Computed values

Calculations on a Cl atom (in Cl3HHfLaO2; bonded to Hf; one of 2 alike) of the adsorbed product of the step La-O-H* + HfCl4 → La-O-HfCl3* + HCl (earlier: LaCp3 binds at O-H and loses Cp as CpH, then H2O replaces the grafted group's Cp with OH, releasing CpH (twice)) on α-cristobalite SiO2(101) slab with single (Q3) silanols at a coverage of 4.9 nm⁻² (at a coverage of 0.61/nm²) with r2SCAN on r2SCAN+rVV10 geometries (remark: the product may have lower forms) yield a net Bader charge of the chlorine atom in the ground state of -0.65 e, a QTAIM charge of Cl in the presence of the core hole, including the hole's charge of 0.10 e, an adsorbate Bader electron gain in the core-hole state (overstates charge transfer) of 0.09 and a peak-to-peak variation of the initial-state chlorine 2p3/2 shift among like atoms of 0.15 eV. Calculations on a Cl atom (bonded to Al and 2 Ni of the surface) of reacted SiCl4 (split into Cl3Si (on Al and Ni) and Cl (on Al and Ni)) on clean NiAl(110) (at a coverage of 1.08/nm²) with r2SCAN on r2SCAN+rVV10 geometries (remark: other products may be lower) yield a net Bader charge of the chlorine atom in the ground state of -0.70 e, a QTAIM charge of Cl in the presence of the core hole, including the hole's charge of -0.13 e and an adsorbate Bader electron gain in the core-hole state (overstates charge transfer) of 0.49. With r2SCAN on r2SCAN+rVV10 geometries, we obtain for a Cl atom (in BCl2; bonded to B, and to Zn of the surface) of reacted BCl3 (split into BCl2 (on O and Zn) and Cl (on Ga)) on bare non-crystalline InGaZnO4 (at a coverage of 0.86/nm²) (remark: one small patch, and a learned potential made the glass; other products may be lower) a net Bader charge of the chlorine atom in the ground state of -0.69 e, a QTAIM charge of Cl in the presence of the core hole, including the hole's charge of 0.01 e and an adsorbate Bader electron gain in the core-hole state (overstates charge transfer) of 0.20. With r2SCAN on r2SCAN+rVV10 geometries, we obtain for a Cl atom (bonded to Al of the surface) of reacted SiCl4 (split into Cl3Si (on Al) and Cl (on Al)) on bare Al(111) (coverage 0.91 per nm²) (remark: other products may be lower) a net Bader charge of the chlorine atom in the ground state of -0.82 e, a QTAIM charge of Cl in the presence of the core hole, including the hole's charge of -0.10 e and an adsorbate Bader electron gain in the core-hole state (overstates charge transfer) of 0.37. Calculations on a Cl atom (in BCl2; bonded to B; one of 2 alike) of the adsorbed product of the step Si-H* + BCl3 → Si-BCl2* + HCl on Si(100)-(2×1), with one H on each dimer atom (coverage 0.85 per nm²) with r2SCAN on r2SCAN+rVV10 geometries (remark: the product may have lower forms) yield a net Bader charge of the chlorine atom in the ground state of -0.70 e, a QTAIM charge of Cl in the presence of the core hole, including the hole's charge of 0.01 e and an adsorbate Bader electron gain in the core-hole state (overstates charge transfer) of 0.38. With r2SCAN on r2SCAN+rVV10 geometries, we obtain for a Cl atom (bonded to 3 Rh of the surface; one of 4 alike) of reacted GeCl4 (split into Ge (on Rh) and 4 × Cl (on Rh)) on clean Rh(111) surface (at a coverage of 1.01/nm²) (remark: other products may be lower) a net Bader charge of the chlorine atom in the ground state of -0.40 e, a QTAIM charge of Cl in the presence of the core hole, including the hole's charge of -0.01 e, an adsorbate Bader electron gain in the core-hole state (overstates charge transfer) of 0.68 and a peak-to-peak variation of the initial-state chlorine 2p3/2 shift among like atoms of 0.06 eV. With r2SCAN on r2SCAN+rVV10 geometries, we obtain for a Cl atom (bonded to B; one of 3 alike) of intact adsorbed BCl3 on amorphous Si3N4 surface with 4.3 NH2 and 4.3 NH groups per nm² (at a coverage of 0.86/nm²) (remark: one small patch, and a learned potential made the glass; the surface is metastable, as it has a lower form) a net Bader charge of the chlorine atom in the ground state of -0.73 e, a QTAIM charge of Cl in the presence of the core hole, including the hole's charge of 0.03 e, an adsorbate Bader electron gain in the core-hole state (overstates charge transfer) of 0.13 and a peak-to-peak variation of the initial-state chlorine 2p3/2 shift among like atoms of 0.36 eV. With r2SCAN on r2SCAN+rVV10 geometries, we obtain for a Cl atom (bonded to Si of the surface) of reacted MoOCl4 (split into Cl3MoO (on Ni and Si) and Cl (on Si)) on pristine (010) facet of Pnma NiSi (smallest lattice constant b) (at a coverage of 0.89/nm²) (remark: the thin slab distorts; the surface is metastable, as it has a lower form; other products may be lower) a net Bader charge of the chlorine atom in the ground state of -0.74 e, a QTAIM charge of Cl in the presence of the core hole, including the hole's charge of -0.07 e and an adsorbate Bader electron gain in the core-hole state (overstates charge transfer) of 0.48. Calculations on a Cl atom (bonded to Si, and to Ir of the surface) of intact adsorbed SiMe3Cl on Ir(111) slab with a p(2×2) array of O adatoms in threefold fcc positions (¼ monolayer) (at a coverage of 0.98/nm²) with r2SCAN on r2SCAN+rVV10 geometries (remark: at best metastable, as a reacted form is lower) yield a net Bader charge of the chlorine atom in the ground state of -0.66 e, a QTAIM charge of Cl in the presence of the core hole, including the hole's charge of -0.07 e and an adsorbate Bader electron gain in the core-hole state (overstates charge transfer) of 0.36. With r2SCAN on r2SCAN+rVV10 geometries, we obtain for a Cl atom (bonded to Al of the surface) of reacted NbCl5 (split into Cl4Nb (on Al and O) and Cl (on Al)) on clean α-Al2O3(0001) (at a coverage of 0.73/nm²) (remark: other products may be lower) a net Bader charge of the chlorine atom in the ground state of -0.81 e, a QTAIM charge of Cl in the presence of the core hole, including the hole's charge of 0.01 e and an adsorbate Bader electron gain in the core-hole state (overstates charge transfer) of 0.16. Calculations on a Cl atom (bonded to Ti, and to 3 Ru of the surface) of intact adsorbed TiCl4 on Ru(0001) surface with a 1/4 ML p(2×2) oxygen adlayer in hcp hollow sites (at a coverage of 0.99/nm²) with r2SCAN on r2SCAN+rVV10 geometries (remark: partly dissociated, with a bond stretched by over 18%; at best metastable, as a reacted form is lower; a bond of the surface opens) yield a net Bader charge of the chlorine atom in the ground state of -0.51 e, a QTAIM charge of Cl in the presence of the core hole, including the hole's charge of -0.04 e and an adsorbate Bader electron gain in the core-hole state (overstates charge transfer) of 0.64. Calculations on a Cl atom (bonded to Mo; one of 2 alike) of intact adsorbed MoOCl4 on monoclinic HfO2(-111) hydroxylated to 2.3 bridged and 2.3 terminal OH groups/nm² (at a coverage of 0.76/nm²) with r2SCAN on r2SCAN+rVV10 geometries (remark: partly dissociated, with a bond stretched by over 18%; a bond of the surface opens) yield a net Bader charge of the chlorine atom in the ground state of -0.46 e and a peak-to-peak variation of the initial-state chlorine 2p3/2 shift among like atoms of 0.25 eV.